ωB97M-V/SMD//B3LYP-D4 gives Si–Si bond cleavage in the SiGe cluster model Si(GeH3)2(OH)-SiH3 by F⁻ in aqueous solution (3 additional explicit H₂O, etchant at 1 mol L⁻¹, associative reaction path) (remark: this method missed its lab check) an E_el(product complex) − E_el(separated reactants) of -119.5 kJ mol⁻¹.
HSE06 gives an O vacancy with added 2 H near the interface of nitrided SiO2 on the polar faces of 4H-SiC (0.9 Å into the amorphous SiO2 from interface 1, the Si face, (0001), of 4H-SiC against nitrided SiO2) (remark: one site in one model) a total spin moment in charge state +2 of 0.00 Bohr magnetons.